Simulation summary

* ordered Mg0.5Cd0.5Cl2 in C2/m, 2D form, number of layers: 2: r²SCAN E_vac − E_CBM 3.48 eV
* Te2GeO6 in P21/c, (010) surface, 6.9 Å film: r²SCAN E_vac − E_CBM 3.84 eV
* W2MoS3Se3, sheet: HSE06 (remark: doubtful) E_vac − E_CBM 3.37 eV
* ordered Cd0.5Zn0.5Te in P3m1, (11-20)-oriented surface, 13.3 Å thin film: r2SCAN+D3(BJ) E_vac − E_CBM 3.56 eV
* MoSeS in C2/m, sheet, 1 layer: HSE06@PBE E_vac − E_CBM 3.47 eV
* Bi3SbTe6, 2D form: PBEsol E_vac − E_CBM 4.45 eV
* In3PAsSb in Imm2, (100) surface, 8.7 Å film: r²SCAN E_vac − E_CBM 4.00 eV
* InN3ScY in I4mm, (110)-oriented surface, 7.0 Å thin film: LDA E_vac − E_CBM 3.23 eV
* ordered Hf0.5Zr0.5O2 in P21/m, (010)-oriented surface, 3.6 Å thin film: PBE E_vac − E_CBM 2.46 eV
* AuCoH4O4 in P-1, 2D form, 1-layer: r2SCAN+rVV10 E_vac − E_CBM 2.57 eV
* ordered Si0.5Ge0.5 in Pmm2, (010)-oriented surface, 13.9-Å-thick slab passivated with hydrogen: LDA E_vac − E_CBM 3.39 eV
* HfSSe in P3m1, 2D form, 1-layer: RPBE E_vac − E_CBM 4.87 eV
* tetragonal γ-AlLiO2, (001)-oriented surface, 11.0 Å thin film: PBEsol+D3 E_vac − E_CBM 2.53 eV
* ordered Ga0.5Al0.5N in P3m1, (11-20)-oriented surface, 7.9 Å thin film: HSE06@PBE E_vac − E_CBM 3.15 eV
* ordered Zr0.5Ti0.5PCl, point defect Bi_Ti in a sheet, 1 out of 6: r²SCAN (remark: doubtful) E_vac − E_CBM 5.59 eV
* Ga2NP in Pmn21, (100)-oriented surface, 7.0 Å thin film: r²SCAN E_vac − E_CBM 3.53 eV